DFT results

Li4Be2As2S (P-3m1, trigonal), Li_Be by the study of a defect (r²SCAN, against HSE06's band edges) -> defect formation energy (DFE) with E_F at the center of the band gap, under defect-favoring growth conditions -0.39 eV